DFT results

- HfZrTiN3 in I4mm: DFT-PBE density of states within about 0.2 eV of the Fermi energy 0.347 states/eV per atom
- WZrS4, sheet, -0.5% uniaxial strain in its plane, at right angles to a shortest lattice vector: DFT-PBEsol density of states within about 0.2 eV of the Fermi energy 0.590 states/eV per atom
- GeSiCSn in P3m1, no. 156, -3% (0001) biaxial strain: optB88-vdW density of states within about 0.2 eV of the Fermi energy 0.063 states/eV per atom, strain energy 25.97 meV per atom, average of the two in-plane principal stresses (tension taken as positive) -7.577 GPa
- Fe₂Co₃Pt₃ in P4̄m2, no. 115, biaxially strained by +1.6% in the (001) plane, cell otherwise fixed: AM05 density of states within about 0.2 eV of the Fermi energy 0.856 states/eV per atom, spin polarization ratio near the Fermi energy -49.21 %, largest on-site spin moment 2.964 μB, strain energy 9.706 meV per atom, average of the two in-plane principal stresses (tension taken as positive) 7.638 GPa